Calculated properties

formula & symmetry & case & method & result \\
\hline
WTiC2 & P-6 & - & r²SCAN & mean density of states in a window of roughly ±0.4 eV centred on EF 0.552 states/eV per atom \\
TiSn3S3Se5 & P3m1 & +1.6% uniaxial strain along [1-100] & rVV10 & volume 25.0 A^3/atom \\